Computed values

AgCNS (Pnnm), Ag-site Hg, substitution level 1/8
functional: PET-OMat-S (machine-learned potential)
substitution energy: 0.71 eV

Zr3O2 (R-3c), (10-11) surface, 13.8 Å film
functional: DFT (r2SCAN)
work function: 2.92 eV

Ga<sub>3</sub>AlInIrNd (Fmmm)
functional: DFT (r2SCAN)
remark: not the ground state
density of states within about 0.4 eV of the Fermi level: 0.447 states/eV per atom
spin polarisation near the Fermi level: 37.38 %
largest spin moment on one atom: 2.825 μB

Ti3Se4 (P63/m), N substituting for Se (6-fold site), 6.25% N
functional: DFT (r2SCAN)
lattice constant a: 9.785 Å
lattice constant c: 3.526 Å
mean distance from the doped site to its 6 nearest neighbours: 2.263 Å
change in volume per atom: -3.646 %